MgAg2In (Fm-3m) by PBE -> average DOS within approximately ±0.2 eV of the Fermi level 0.213 states/eV per atom, Fermi velocity averaged over the Fermi surface 14.08 10⁵ m/s
Ag3Ni3Sn2 (P-6m2) by r²SCAN -> average DOS within approximately ±0.2 eV of the Fermi level 0.583 states/eV per atom
Pb2TiTaO6 (P4/mmm), at p = 12 GPa by PBE -> average DOS within approximately ±0.2 eV of the Fermi level 0.262 states/eV per atom
HfMoCN (R3m) by PBEsol -> average DOS within approximately ±0.2 eV of the Fermi level 0.369 states/eV per atom, Fermi velocity averaged over the Fermi surface 5.393 10⁵ m/s
Be5Sc (P6/mmm), (0001) biaxial strain, ε = -1.5% by PBEsol -> average DOS within approximately ±0.2 eV of the Fermi level 0.286 states/eV per atom
Ti2CuAl (Pmmm) by revPBE -> average DOS within approximately ±0.2 eV of the Fermi level 1.002 states/eV per atom
MnZn3 (Pm-3m) by LDA (VWN) (remark: not the ground state) -> average DOS within approximately ±0.2 eV of the Fermi level 0.556 states/eV per atom, Fermi velocity averaged over the Fermi surface 4.342 10⁵ m/s, spin polarisation in the vicinity of the Fermi level -2.28 %, maximum local spin moment 2.349 μB; vs observed: MnZn3 (α): ordered moment 2.5 μB (for Mn, neutron diffraction)
AgCu2Al (R-3m), at p = 4 GPa by optB88-vdW -> average DOS within approximately ±0.2 eV of the Fermi level 0.267 states/eV per atom
SiC (P-6m2) by PBE -> average DOS within approximately ±0.2 eV of the Fermi level 0.285 states/eV per atom, Fermi velocity averaged over the Fermi surface 10.76 10⁵ m/s, ΔE (vs. Cm phase) 592.3 meV per atom
La2CoVS6 (P4/mmm) by WC -> average DOS within approximately ±0.2 eV of the Fermi level 0.666 states/eV per atom, spin polarisation in the vicinity of the Fermi level 76.52 %, maximum local spin moment 1.133 μB
In4GaNAs4 (I4mm) by PBE (remark: doubtful) -> average DOS within approximately ±0.2 eV of the Fermi level 0.429 states/eV per atom
VO2 (I41/amd) by r²SCAN -> average DOS within approximately ±0.2 eV of the Fermi level 0.576 states/eV per atom, spin polarisation in the vicinity of the Fermi level 100 %, maximum local spin moment 1.143 μB
NbAs (P63mc) by PBE (remark: doubtful) -> average DOS within approximately ±0.2 eV of the Fermi level 0.640 states/eV per atom
NbRh (P4/mmm) by PBE -> average DOS within approximately ±0.2 eV of the Fermi level 0.848 states/eV per atom, Fermi velocity averaged over the Fermi surface 5.910 10⁵ m/s
MoP (P-6m2) by PBEsol -> average DOS within approximately ±0.2 eV of the Fermi level 0.406 states/eV per atom, Fermi velocity averaged over the Fermi surface 6.020 10⁵ m/s
FeCo2Pt (Pmm2), +2.4% uniaxial strain along [010], other dimensions held by LDA (VWN) -> average DOS within approximately ±0.2 eV of the Fermi level 0.985 states/eV per atom, spin polarisation in the vicinity of the Fermi level -53.64 %, maximum local spin moment 2.708 μB
ordered Hf0.5Zr0.5Mo2 (F-43m), at p = 15 GPa by WC -> average DOS within approximately ±0.2 eV of the Fermi level 0.526 states/eV per atom
Mg3B5C (Amm2) by r²SCAN -> average DOS within approximately ±0.2 eV of the Fermi level 0.140 states/eV per atom
ThB6 (Pm-3m), -0.8% biaxial strain in the (001) plane by r²SCAN+SOC -> average DOS within approximately ±0.2 eV of the Fermi level 0.203 states/eV per atom, strain energy 2.266 meV per atom, mean in-plane stress (negative in compression) -4.672 GPa
RbNb2O5 (Cmmm) by rev-vdW-DF2 -> average DOS within approximately ±0.2 eV of the Fermi level 0.217 states/eV per atom
AuCd3 (Pm-3m) by LDA -> average DOS within approximately ±0.2 eV of the Fermi level 0.293 states/eV per atom
TaInAs (C2) by PBEsol -> average DOS within approximately ±0.2 eV of the Fermi level 0.465 states/eV per atom
TaWSe4 (P-6m2), under biaxial strain of +1.5% in the (0001) plane, other dimensions fixed by PBE -> average DOS within approximately ±0.2 eV of the Fermi level 0.432 states/eV per atom
alpha-Sn (Fd-3m) by PBE+D3(BJ) -> average DOS within approximately ±0.2 eV of the Fermi level 0.063 states/eV per atom